## TiGaF<sub>5</sub> (space group C2/c), neutral Ga antisite on the Ti site (Ga<sub>Ti</sub>), 28-site supercell
r2SCAN meta-GGA results
total magnetic moment per cell: 1 μB
maximum local spin moment: 0.387 μB

## LaAlTa<sub>2</sub>O<sub>8</sub> (space group Cm), neutral Al antisite on the Ta site (Al<sub>Ta</sub>) (site 2 of 2), 24-site supercell
HISS results
remark: doubtful
total magnetic moment per cell: 2 μB
maximum local spin moment: 1.097 μB